[DD-PBE0 on HSE06 geometries] GaN, Ge–vacancy defect pair (Ge_Ga–V_Ga), charge +1, spin 3/2, about C1 symmetry, nucleus: Ga with 4 N at 1.92 to 1.97 Å, 4.77 Å from the atom with the most spin (remark: the ground state is unsure; the isotropic part lacks core polarization): isotropic ⁶⁹Ga hyperfine coupling a = -32.9 MHz, axial ⁶⁹Ga hyperfine coupling b (A∥ = a + 2b) = 0.25 MHz
[r2SCAN on HSE06 geometries] β-Ga₂O₃ (C2/m), Mn substitutional on Ga, charge 0, spin 2, on the Ga site with 6 O at a mean 2.00 Å, about C1 symmetry, nucleus: Ga with 4 O at 1.81 to 1.87 Å, 3.35 Å from the atom with the most spin (remark: the isotropic part lacks core polarization; in a test radical the isotropic part was over 25% off the all-electron value): isotropic ⁶⁹Ga hyperfine coupling a = 10.1 MHz, axial ⁶⁹Ga hyperfine coupling b (A∥ = a + 2b) = 0.57 MHz
[DD-PBE0 on HSE06 geometries] GaP, gallium–phosphorus divacancy (V_Ga–V_P), charge -3, spin 1/2, about Cs symmetry, nucleus: Ga with 3 P at 2.42 to 2.53 Å and 1 Ga at 2.82 Å, 3.46 Å from the atom with the most spin, mean of 2 alike (remark: the isotropic part lacks core polarization): isotropic ⁶⁹Ga hyperfine coupling a = 259 MHz, axial ⁶⁹Ga hyperfine coupling b (A∥ = a + 2b) = 9.37 MHz
[PBEsol on HSE06 geometries] InGaZnO₄ (P2/m), Li–Si defect pair (Li_Zn–Si_Ga), Ga and Zn ordered in rows, charge +1, spin 1/2, about C1 symmetry, nucleus: Ga with 4 O at 1.84 to 1.87 Å, 2.66 Å from the atom with the most spin (remark: the isotropic part lacks core polarization): isotropic ⁶⁹Ga hyperfine coupling a = -20.1 MHz, axial ⁶⁹Ga hyperfine coupling b (A∥ = a + 2b) = -0.08 MHz
[DD-PBE0 on HSE06 geometries] GaAs, N–vacancy defect pair (N_As–V_Ga), charge -1, spin 1, about Cs symmetry, nucleus: Ga with 4 As at 2.46 to 2.49 Å, 4.5 Å from the atom with the most spin, mean of 2 alike (remark: the isotropic part lacks core polarization): isotropic ⁶⁹Ga hyperfine coupling a = 14.1 MHz, axial ⁶⁹Ga hyperfine coupling b (A∥ = a + 2b) = 4.87 MHz